- Hf14Al28C35O (R3), spin polarization neglected: DFT-r2SCAN mass per unit volume 6.75 g cm⁻³, energy of cohesion 6.42 eV per atom, total DOS at the Fermi energy 0.094 per eV per atom
- γ-CuI: r2SCAN+rVV10 (remark: with spin-orbit coupling) energy relative to the most stable decomposition products 34 meV/atom
- Ca2NF (R-3m): DFT-HSE06 theoretical E_g 3.10 eV
- Na4MgSi2Se6 (C2): DFT-HSE06 theoretical E_g 3.75 eV; vs lab value: band gap = 2.85 eV (monoclinic)
- Zr3As2 (Pnma): DFT-r2SCAN net spin moment 0.00 μB per atom
- LiAlTe2 (I-42d), (102) slab: r2SCAN+rVV10 surface energy γ 0.51 J/m^2
- ThTaGe2 (Pnma): r2SCAN+rVV10 average volume per atom 20.9 A^3/atom
- SrAg2Bi2 (P4/nmm), (100) slab: r2SCAN+rVV10 E_vac − E_F 4.01 eV